crystal & system & method & remark & result \\
\hline
Si(100)-(2×1) with H-Si-Si-H surface dimers (one H per dimer atom) & reaction Si-H* + Hf(MeCp)2Me2 → Si-Hf(MeCp)2Me* + CH4 (Hf(MeCp)2Me2 = dimethylbis(methylcyclopentadienyl)hafnium), A = 1.18 nm², P = 10 Pa & transition-state theory on rev-vdW-DF2//r2SCAN+rVV10 & this method missed its lab check on sticking probabilities; crowded by its periodic images & E$_a$(from adsorbed state, 250 °C) in the Arrhenius rate law 0.97 eV; log10[k(250 °C)/s⁻¹] for the adsorbed precursor state reacting 2.4 \\
amorphous SiO$_2$ with 4.1 OH/nm² & reaction O-H* + RuCp2 → O-Ru(C5H5)* + CpH (RuCp2 = bis(cyclopentadienyl)ruthenium) at a full inhibitor layer of (dimethylamino)trimethylsilane (bound by SiMe3(NMe2) + H* → SiC3H9* + C2H7N; 2.8 per nm²), A = 1.45 nm², P = 10 Pa & transition-state theory on r2SCAN+rVV10 & not checked against measurements; one patch of a glass that a learned potential made; the slab has a lower form; with estimated vibrations & E$_a$(from adsorbed state, 250 °C) in the Arrhenius rate law 3.81 eV; lg(A/s⁻¹) for the forward reaction of the adsorbed reactant, T = 250 °C 11.6; log10[k(250 °C)/s⁻¹] for the adsorbed precursor state reacting -25.1; log k$_b$ (base 10, backward reaction, s⁻¹) at 250 °C 4.6; log10 γ (γ = reaction probability per collision) at 250 °C -37.3 \\
bare Mo(110) slab & reaction MoCl5 → MoCl4* + Cl* at a full inhibitor layer of phenol (bound by phenol → C6H5O* + ½ H2; 2.6 per nm²), A = 1.54 nm², P = 10 Pa & transition-state theory on rev-vdW-DF2//r2SCAN+rVV10 & not checked against measurements; each molecule is taken to wait as the bound ion; the adsorbed precursor is ionized, so this holds only at about one per cell; with estimated vibrations & E$_a$(from adsorbed state, 400 °C) in the Arrhenius rate law 0.72 eV; log10[k(400 °C)/s⁻¹] for the adsorbed precursor state reacting 6.6; log10 of the site-normalized forward reaction rate in s⁻¹ at 400 °C, treating the reaction as irreversible 2.0 \\
amorphous Al$_2$O$_3$ slab with a coverage of 7.2 OH nm⁻², holding the O-Ru(PhEt)(Et-chd·H)* complex from addition of Ru(PhEt)(Et-chd) to O-H* & reaction Ru(PhEt)(Et-chd·H)* + H2 → Ru(Et-chd·H)(H2)* + PhEt (with further changes of bonds), A = 1.11 nm², P = 10 Pa & transition-state theory on rev-vdW-DF2//r2SCAN+rVV10 & not checked against measurements; a higher saddle may lie on the way; a lower path may exist; one patch of a glass that a learned potential made; the slab has a lower form & E$_a$(from adsorbed state, 250 °C) in the Arrhenius rate law 0.40 eV; log10[k(250 °C)/s⁻¹] for the adsorbed precursor state reacting 7.8; log10 γ (γ = reaction probability per collision) at 250 °C -4.8 \\
amorphous HfO$_2$ with 6.7 OH/nm² & reaction [C5H7O2]* + HfCp2Me2 → Me* + [C5H7O2]Hf(C5H5)2Me* (HfCp2Me2 = bis(cyclopentadienyl)dimethylhafnium) at a full inhibitor layer of acetylacetone (enol) (bound by Hacac + OH* → C5H7O2* + H2O; 3.3 per nm²), less one molecule per cell,, A = 1.19 nm², P = 10 Pa & transition-state theory on ωB97M-V//r2SCAN+rVV10 & not checked against measurements; an unconfirmed saddle; one patch of a glass that a learned potential made; with estimated vibrations & E$_a$(from adsorbed state, 250 °C) in the Arrhenius rate law 1.40 eV; log10[k(250 °C)/s⁻¹] for the adsorbed precursor state reacting -2.2; log10 of the site-normalized forward reaction rate in s⁻¹ at 250 °C, treating the reaction as irreversible -10.1 \\
TiN (100), bare & reaction MoF6 → MoF5* + F*, A = 1.16 nm², P = 10 Pa & transition-state theory on rev-vdW-DF2//r2SCAN+rVV10 & this method missed its lab check on sticking probabilities; a structure isn't fully relaxed; the path was followed in a higher electronic state & E$_a$(from adsorbed state, 250 °C) in the Arrhenius rate law 0.42 eV; log10[k(250 °C)/s⁻¹] for the adsorbed precursor state reacting 9.2; log k$_b$ (base 10, backward reaction, s⁻¹) at 250 °C -8.3; log10 γ (γ = reaction probability per collision) at 250 °C 0.0 \\
wurtzite CoO(0001) with 5.7 bridging OH per nm² (a model of cobalt's native oxide) & reaction O-H* + hexyne → O-(hexyne·H)* (hexyne = 3-hexyne), 1.40 nm² cell, gas at 10 Pa & transition-state theory on optB88-vdW//r2SCAN+rVV10 & r2SCAN+rVV10 missed its lab check on sticking probabilities; a lower path may exist; this method nearly closes the oxide's gap & E$_a$(from adsorbed state, 250 °C) in the Arrhenius rate law 0.39 eV; log10[k(250 °C)/s⁻¹] for the adsorbed precursor state reacting 7.3; log k$_b$ (base 10, backward reaction, s⁻¹) at 250 °C -2.3; log10 γ (γ = reaction probability per collision) at 250 °C -3.2 \\
bare W(110) slab & reaction HfCl4 → HfCl3* + Cl* at a full inhibitor layer of thiophene (bound by thiophene → C4H4S*; 2.7 per nm²), less one molecule per cell,, A = 1.48 nm², P = 10 Pa & transition-state theory on optB88-vdW//r2SCAN+rVV10 & not checked against measurements; an unconfirmed saddle; with estimated vibrations & E$_a$(from adsorbed state, 250 °C) in the Arrhenius rate law 0.76 eV; log10[k(250 °C)/s⁻¹] for the adsorbed precursor state reacting 5.8; log k$_b$ (base 10, backward reaction, s⁻¹) at 250 °C 9.9; log10 of the site-normalized forward reaction rate in s⁻¹ at 250 °C, treating the reaction as irreversible 4.1 \\
bare Ru(0001) slab & reaction Ru(dmpd)2 → C14H21Ru* + H* (by C-H scission; Ru(dmpd)2 = bis(2,4-dimethylpentadienyl)ruthenium) at a full inhibitor layer of acetic acid (bound by AcOH → C2H3O2* + ½ H2; 7.6 per nm²), A = 1.57 nm², P = 10 Pa & transition-state theory on r2SCAN+rVV10 & not checked against measurements; from a constrained structure, not a true saddle; the inhibitors move aside, over an unknown barrier; with estimated vibrations & E$_a$(from adsorbed state, 250 °C) in the Arrhenius rate law 4.19 eV; lg(A/s⁻¹) for the forward reaction of the adsorbed reactant, T = 250 °C 12.3; log10[k(250 °C)/s⁻¹] for the adsorbed precursor state reacting -28.0; log10 γ (γ = reaction probability per collision) at 250 °C -42.9 \\
bare Cu(111) slab & reaction Hf(NEtMe)4 → Hf(NEtMe)3* + NEtMe* (Hf(NEtMe)4 = tetrakis(ethylmethylamido)hafnium) at a full inhibitor layer of ethanol (bound by EtOH → C2H5O* + ½ H2; 4.7 per nm²), less one molecule per cell,, A = 1.48 nm², P = 10 Pa & transition-state theory on optB88-vdW//r2SCAN+rVV10 & not checked against measurements; from a constrained structure, not a true saddle; the inhibitors move aside, over an unknown barrier; with estimated vibrations & E$_a$(from adsorbed state, 250 °C) in the Arrhenius rate law 0.52 eV; log10[k(250 °C)/s⁻¹] for the adsorbed precursor state reacting 5.9; log10 of the site-normalized forward reaction rate in s⁻¹ at 250 °C, treating the reaction as irreversible 0.3 \\
bare Pt(111) slab & reaction HfCl4 → HfCl3* + Cl* at a full inhibitor layer of bis(dimethylamino)dimethylsilane (bound by SiMe2(NMe2)2 → SiC6H17N2* + ½ H2; 1.2 per nm²), less one molecule per cell,, A = 1.67 nm², P = 10 Pa & transition-state theory on rev-vdW-DF2//r2SCAN+rVV10 & not checked against measurements; an unconfirmed saddle; with estimated vibrations & E$_a$(from adsorbed state, 250 °C) in the Arrhenius rate law 0.43 eV; log10[k(250 °C)/s⁻¹] for the adsorbed precursor state reacting 9.0; log k$_b$ (base 10, backward reaction, s⁻¹) at 250 °C 10.4; log10 of the site-normalized forward reaction rate in s⁻¹ at 250 °C, treating the reaction as irreversible 4.1 \\
amorphous Si3N4 with 4.3 NH2 and 4.3 NH per nm² & reaction N-H* + HfCl4 → N-HfCl3* + HCl at a full inhibitor layer of butylamine (bound by BuNH2 → C4H11N*; 1.7 per nm²), less one molecule per cell,, 1.16 nm² cell, gas at 10 Pa & transition-state theory on rev-vdW-DF2//r2SCAN+rVV10 & not checked against measurements; from a constrained structure, not a true saddle; its edge-sharing tetrahedra may be unusually reactive; one patch of a glass that a learned potential made; the products lie above the transition state; the slab has a lower form; with estimated vibrations & E$_a$(from adsorbed state, 250 °C) in the Arrhenius rate law 1.00 eV; log10[k(250 °C)/s⁻¹] for the adsorbed precursor state reacting 3.5; log10 γ (γ = reaction probability per collision) at 250 °C 0.0 \\